DFT results

Within r²SCAN, GaAlPSb (P3m1) (remark: without LO-TO splitting) is found to have a highest phonon wavenumber at q = 0 (without LO–TO splitting) of 379 cm-1.
MoW3O12 (Amm2) (+2.4% uniaxial strain along [010], other dimensions held) was studied in r²SCAN, where its calculated smallest direct gap equals 0.634 eV.
NbTi2N3 (C2/m) was studied in rev-vdW-DF2, where its near-Fermi-level density of states (DOS, window half-width ≈ 0.4 eV) equals 0.415 states/eV per atom.
MoWS3Se (P3m1) (+2.4% biaxial strain in the (0001) plane) was studied in HSE06@PBE, where its calculated E_gap equals 1.08 eV.